Computed values

MoW<sub>2</sub>S<sub>5</sub>Te [Cm, monoclinic], free-standing 2D crystal, 1 layer thick | PBE+D3(BJ) (remark: doubtful) | electron effective mass 0.48 electron masses
ordered Hf<sub>0.5</sub>Zr<sub>0.5</sub>Se<sub>2</sub> [C2/m, monoclinic], free-standing 2D crystal, 1 layer thick | PBE+D3(BJ) (remark: doubtful) | electron effective mass 0.30 electron masses
HfSSe [P3m1, trigonal], free-standing 2D crystal, 1 layer thick | PBE+D3(BJ) | electron effective mass 0.36 electron masses
Ge<sub>3</sub>SeS<sub>5</sub> [C2, monoclinic] | GLLB-SC | electron effective mass 0.47 electron masses
AlGa<sub>2</sub>InO<sub>6</sub> [Cm, monoclinic] | PBE | electron effective mass 0.25 electron masses
Ga4AlSbAs4 [Cm] | r2SCAN | electron effective mass 0.06 electron masses
Pb<sub>4</sub>S<sub>2</sub>TeSe [Fmm2, orthorhombic] | PBEsol (remark: doubtful: the gap is so narrow that the bands may be inverted) | electron effective mass 0.17 electron masses
ZrHf<sub>2</sub>S<sub>4</sub>Se<sub>2</sub> [C2/m, monoclinic] | r2SCAN (remark: doubtful) | electron effective mass 0.61 electron masses